Computed values

1. Sc2B2S (P-6m2): DFT-r2SCAN V/N 13 Å³ per atom
2. ScBaO2F (P4/mmm): DFT-r2SCAN mass density 5.37 g/cm^3, energy relative to competing phases 75 meV/atom, E_coh 6.24 eV atom⁻¹